formula & system & method & remark & result \\
\hline
amorphous Si2N2O with 1.7 NH2, 3.4 OH and 3.4 NH per nm² & reaction O-H* + SiHCl3 → O-SiHCl2* + HCl, 1.18 nm² cell & r2SCAN+rVV10 & its edge-sharing tetrahedra may be unusually reactive; one patch of a glass that a learned potential made; the slab has a lower form & length of the new Si-O bond in the product 1.60 Å \\
Si(111), with one H on each top Si atom & etch step (*Si)3SiH + H2O(g) + H2O(g) → (*Si)2SiH(OH) + *SiH + H2O(g) (H2O breaking the Si-Si back bond, with a second H2O as the proton's relay), 1.15 nm² cell & r2SCAN+rVV10 & - & length of the new Si-O bond in the product 1.67 Å; length of the new Si-H bond in the product 1.50 Å \\
α-cristobalite SiO2(101) with 4.9 single silanols per nm² & etch step (*O)2Si(OH)2 + H2O(g) + H2O(g) → (*O)Si(OH)3 + *OH + H2O(g) (H2O breaking the Si-O back bond, with a second H2O as the proton's relay; once the site has reacted with 1 H2O), 1.63 nm² cell & r2SCAN+rVV10 & - & length of the new Si-O bond in the product 1.62 Å; length of the new O-H bond in the product 0.96 Å \\
OH-terminated α-Al$_{2}$O$_{3}$(0001) with a bridging-OH coverage of 15.3 per nm² & reaction O-H* + O-SiCl3* → (O)2SiCl2* + HCl (later ligand exchange; following O-H* + SiCl4 → O-SiCl3* + HCl; the grafted Si is bonded to one O of the surface), 1.37 nm² supercell & r2SCAN+rVV10 & - & length of the new Si-O bond in the product 1.65 Å \\
β-Si$_{3}$N$_{4}$(0001) surface with 6.0 NH$_{2}$ and 6.0 NH groups per nm² & etch step (*N)2(*NH)SiF + H2O(g) + H2O(g) → (*N)2SiF(OH)···*NH2 + H2O(g) (H2O adding across the Si-N back bond (to *NH), with a second H2O as the proton's relay), 1.50 nm² supercell & r2SCAN+rVV10 & - & length of the new Si-O bond in the product 1.73 Å; length of the new N-H bond in the product 1.02 Å \\
Si$_{0.5}$Ge$_{0.5}$(100)-2×1 capped with one H per dimer atom & etch step (*Ge)2(*GeH)SiH + H2O2(g) → (*Ge)2SiH(OH) + *GeH(OH) (H2O2 breaking the Si-Ge dimer bond), four-coordinate silicon site, initial bond distances 1.49 Å to hydrogen and 2.38, 2.39 and 2.44 Å to germanium, 1.22 nm² cell & r2SCAN+rVV10 & one random arrangement of the alloy & length of the new Si-O bond in the product 1.62 Å; length of the new Ge-O bond in the product 1.83 Å \\
unfunctionalized a-HfO$_{2}$ & reaction SiMe3(NMe2) → SiMe3* + NMe2* (dissociative adsorption), cell area 1.19 nm² & r2SCAN+rVV10 & one patch of a glass that a learned potential made & length of the new Si-O bond in the product 1.69 Å; length of the new N-Hf bond in the product 2.05 Å \\
a-Ta$_{2}$O$_{5}$ (4.7 OH/nm²) & reaction O-H* + Si(nPr)(OMe)3 → O-Si(nPr)(OMe)2* + MeOH (Si(nPr)(OMe)3 = trimethoxy(propyl)silane), surface cell area 1.27 nm² & r2SCAN+rVV10 & one patch of a glass that a learned potential made; other bonds change too; the slab has a lower form & length of the new Si-O bond in the product 1.62 Å \\